DFT results

| formula | space group | case | method | remark | result |
|---|---|---|---|---|---|
| single interstitial Mo atom in a-As₂Se₃ | - | q = +3, midgap Fermi level, mean over the most stable site in each supercell | r2SCAN+rVV10 on r2SCAN geometries | not checked against measurements; a learned potential made the glass; the guest binds to a flaw of the glass in some cells | dissolution energy relative to bulk Mo 1.35 eV; E_sol vs. isolated Mo atom -4.64 eV |
| cubic titanium carbide | No. 225 | Bi-for-C substitution | PBEsol on r2SCAN geometries | not checked against measurements | solution energy of Bi relative to bulk Bi and diamond 7.90 eV |